Calculated properties

Crystal; Symmetry; Case; Method; Result
Zr2Si; P-62m; -; rMS-RPBEl; density of states N(E) averaged over approximately EF ± 0.2 eV 0.718 states/eV per atom
NbIr2Ru; Cmcm, no. 63; -; r2SCAN; density of states N(E) averaged over approximately EF ± 0.2 eV 0.641 states/eV per atom
Pd2Ag2Sn3; Amm2, no. 38; -; HSE06; density of states N(E) averaged over approximately EF ± 0.2 eV 0.374 states/eV per atom
Ir2Mo2Si3Ge; P4mm, no. 99; -; r2SCAN; density of states N(E) averaged over approximately EF ± 0.2 eV 0.651 states/eV per atom
Nb2V3Fe; R-3m, no. 166; +0.8% equibiaxial strain in (0001); r2SCAN; "density of states N(E) averaged over approximately EF ± 0.2 eV 0.818 states/eV per atom; energy difference ΔE with respect to the unstrained lattice 1.314 meV per atom; average in-plane normal stress (+ tensile, − compressive) 2.039 GPa"
Cr2Zn2CoNi; Amm2, no. 38; -; vdW-DF2; density of states N(E) averaged over approximately EF ± 0.2 eV 0.645 states/eV per atom
ordered Ta0.3Nb0.7; C2/m, no. 12; +1% (010) biaxial strain, out-of-plane dimension fixed; PBEsol; "density of states N(E) averaged over approximately EF ± 0.2 eV 1.436 states/eV per atom; energy difference ΔE with respect to the unstrained lattice 4.397 meV per atom; average in-plane normal stress (+ tensile, − compressive) 3.873 GPa"
TiS; P-6m2, no. 187; +1.6% equibiaxial strain in (11-20); r2SCAN+rVV10; "density of states N(E) averaged over approximately EF ± 0.2 eV 0.158 states/eV per atom; avg. Fermi velocity vF 2.338 10⁵ m/s"